First-principles data

compound	system	method	remark	result
atomic Cl adsorbed on bare amorphous InGaZnO4	coverage 0.86 per nm²	r²SCAN+rVV10	the gap nearly closes, so it's sensitive to the cell and method; one small patch, and a learned potential made the glass	closest bonding distance of adsorbate Cl to surface Zn 2.30 Å
amorphous SiO2 with 4.1 Si-CH3 per nm²	C atom (in a molecule with no bond to the surface; bonded to 3 H and N; one of 8 alike) of intact adsorbed Sn(NMe2)4, coverage 0.69 per nm²	r²SCAN ΔSCF on r²SCAN+rVV10 geometries	not checked against measurements; one small patch, and a learned potential made the glass	ΔBE(C 1s) relative to C bound to 3 H and N in TDMASn vapor -0.57 eV; C 1s core-level shift in the initial-state approximation, referenced to C bonded to 3 H and N in gaseous tetrakis(dimethylamino)tin -0.07 eV; final-state (screening) part of the C 1s shift (relative to C bonded to 3 H and N in gaseous Sn(NMe2)4) -0.50 eV